Simulation summary

[BEEF-vdW] CaMg5P4 (space group P-3m1), (11-20) surface, 8.4 Å film: computed minimum vertical band gap = 1.271 eV
[HISS] Al4NP3 (11-20) surface (space group R3m, no. 160), 7.4 Å thick film: computed minimum vertical band gap = 2.849 eV
[TASK] AsCa2CdSb (100) surface (space group Cmc21, no. 36), 4.4 Å thick film: computed minimum vertical band gap = 1.336 eV
[HSE12s] Cd3Se2Te3Zn2 (100) surface (space group Imm2, no. 44), 8.7 Å thick film: computed minimum vertical band gap = 2.159 eV
[HSEsol] HgMg2Te4Zn (11-20) surface (space group P3m1, no. 156), 4.5 Å thick film: computed minimum vertical band gap = 3.107 eV
[DFT-HSE06] cristobalite-type germanium dioxide (100) surface (space group P41212, no. 92), 5.0 Å thick film: computed minimum vertical band gap = 5.575 eV [expt.: bulk GeO2 (rutile, P42/mnm): band gap 4.68 eV]
[DFT-HSE06] AlAsGaSb (010) surface (space group Pmm2, no. 25), 18.8 Å thick film: computed minimum vertical band gap = 1.481 eV
[DFT-r2SCAN] BrHK2S (010) surface (space group P21/m, no. 11), 12.0 Å thick film: computed minimum vertical band gap = 3.692 eV
[HISS] SrTiF6, (110) film, about 9 Å thick (on the ordered crystal's own axes), with Cl for the outermost F: computed minimum vertical band gap = 2.411 eV
[HISS+SOC] AlBCu2Se4 (100) surface (space group I-4, no. 82), 13.4 Å thick film: computed minimum vertical band gap = 1.883 eV
[DFT-HSE06] CuLaS2 (100) surface (space group Pnma, no. 62), 7.2 Å thick film: computed minimum vertical band gap = 2.944 eV
[AM05] Ag2AlF5 (space group Immm, no. 71): computed minimum vertical band gap = 1.766 eV
[HISS] CaH4Pt (110) surface (space group Immm, no. 71), 12.0 Å thick film: computed minimum vertical band gap = 3.555 eV
[DFT-r2SCAN] Sr2MgSb2 (space group Cmc21), (010) surface, 8.8 Å film: computed minimum vertical band gap = 1.197 eV
[HSEsol] FGeSr, (11-20)-oriented film, ≈8-Å-thick layer with the outermost Ge substituted by Sn, indices in the ordered crystal's lattice basis: computed minimum vertical band gap = 0.564 eV
[DFT-HSE06] In4AlAs5 (space group I-4), (100) surface, 19.0 Å film: computed minimum vertical band gap = 1.441 eV